crystal, symmetry, case, method, result
Hf3SSe5, R3, "sheet, 1 layer", optB88-vdW, cleavage energy 0.4 J/m2
trigonal Ga3Al3N3As2P, "P31m, trigonal", "substitutional zinc impurity at the gallium site (3-fold site), 1 of 9 replaced", PBEsol+D3(BJ), density of states within about 0.4 eV of the Fermi level 0.136 states/eV per atom